Zr2IrP in No. 11 by DFT-LDA → density of electronic states g(E) within roughly 0.2 eV on either side of the Fermi level 0.728 states/eV per atom